Computed values

Q: What does DFT-r2SCAN give for C_O near the a-HfO2/a-InGa3Zn2O8 interface (within non-crystalline InGa3Zn2O8, 6.8 Å from interface no. 2) (remark: one site in one model; a metastable level in HSE06; the glass itself may hold the carrier; includes a wider rearrangement of the stack; the same calculation in HSE06 missed its lab check)?
A: The thermodynamic transition level ε(+3/+2) relative to the valence band maximum of amorphous InGa3Zn2O8 is 1.05 eV, the thermodynamic transition level ε(+1/0) relative to the valence band maximum of amorphous InGa3Zn2O8 is 1.37 eV and the thermodynamic transition level ε(-1/-2) relative to the valence band maximum of amorphous InGa3Zn2O8 is 1.69 eV.

Q: What does DFT-HSE06 give for Mo_Al near the a-Al2O3/a-InGa3Zn2O8 interface (z = 0.0 Å into a-InGa3Zn2O8 (z = 0 at interface 1), bonding neighbors: 5 O) (remark: one site in one model)?
A: The thermodynamic transition level ε(+3/+2) relative to the valence band maximum of amorphous InGa3Zn2O8 is 1.28 eV, the thermodynamic transition level (+3/+2), energy below the conduction band minimum of amorphous InGa3Zn2O8 is 1.58 eV, the thermodynamic transition level ε(+3/+2) relative to the valence band maximum of amorphous Al2O3 is 1.02 eV and the thermodynamic transition level (+3/+2), energy below the conduction band minimum of amorphous Al2O3 is 4.42 eV.